Calculated properties

zinc blende ZnO with Mn on 16.7% of the cation sites, stress-free, one quasi-random Zn40Mn8O48 cell by DFT (LDA) (remark: not checked against measurements; an electronic state is unsure) => unit-cell parameter a 4.513 angstrom
polar orthorhombic (Pca21) HfO₂ with Ho on 18.8% of the cation sites and compensating vacancies on 4.69% of the O sites, stress-free, one quasi-random Hf26Ho6O61 cell by r2SCAN+rVV10 (remark: not checked against measurements; the polar phase is strongly distorted) => unit-cell parameter a 5.207 angstrom, b-axis lattice parameter 5.096 angstrom, cell length c 5.120 angstrom